Simulation summary

Task: estimate the r²SCAN result for the (001) surface of Ta2VO6 [I41/amd].
Answer: work function 2.9 eV

Q: What does r²SCAN give for the Os2TaIn (311) surface [Fm-3m]?
A: The work function is 4.4 eV.

Q: What does r²SCAN give for the Th4RhSn4 (100) surface [P-43m]?
A: The work function is 3.9 eV.

Q: What does r²SCAN give for the KNb12C8Se8 (0001) surface [P63/mmc]?
A: The work function is 2.3 eV.

Task: estimate the r²SCAN result for the YPd4HgCd (010) surface [Cmmm].
Answer: work function 4.2 eV

Q: What does r²SCAN give for the Pb4Zr9N6 (0001) surface [R-3m]?
A: The work function is 4.7 eV.

Task: estimate the r²SCAN result for the Y2RuIr (013) surface [Pmma].
Answer: work function 3.6 eV

Q: What does r²SCAN give for the (001) surface of Sc3CO2 [Immm]?
A: The work function is 1.6 eV.